DFT results

[ωB97M-V//ωB97X-D3(BJ)] gas-phase dissociative ionization e⁻ + NiCl2(SMe2) → NiCl(SMe2) + Cl⁺ + 2 e⁻ (remark: not checked against measurements; the double hybrid and the other functionals disagree): thermochemical threshold energy at 0 K = 16.15 eV
[r²SCAN-D4//ωB97X-D3(BJ)] gas-phase dissociative ionization e⁻ + Et2O → CH3CHOCH2CH3 + H⁺ + 2 e⁻, parent molecule: diethyl ether: thermochemical threshold energy at 0 K = 17.38 eV